{"compound": "amorphous InGaZnO4 (cooled at 270 K/ps)", "system": "O atom (neighbours Zn at 1.99 Å (which has 3 O), Ga at 1.99 Å (5 O), Ga at 2.05 Å (5 O), In at 2.20 Å (6 O); 2.74 Å from the defect) at an O vacancy (charge 0; the missing O was bonded to 1 Ga and 2 Zn; nearest metals Ga at 1.5 Å, Zn at 1.7 Å, Zn at 1.9 Å, Ga at 2.7 Å and Ga at 2.7 Å), 1 eV broadening, energy scale calibrated to ZnO's measured peak", "method": "LAK with a full core hole on r2SCAN geometries", "remark": "such values missed their lab check; a learned potential made the glass; includes a lasting rearrangement of the glass", "onset of the O K-edge absorption (where the cross-section reaches 0.25 Mb) [eV]": 532.67, "centroid of the O K-edge absorption (over 528 to 548 eV) [eV]": 538.23, "peak energy of the O K-edge absorption (1st of 4 peaks) [eV]": 535.0, "peak energy of the O K-edge absorption (2nd of 4 peaks) [eV]": 538.9, "peak energy of the O K-edge absorption (3rd of 4 peaks) [eV]": 542.1, "peak energy of the O K-edge absorption (4th of 4 peaks) [eV]": 545.2}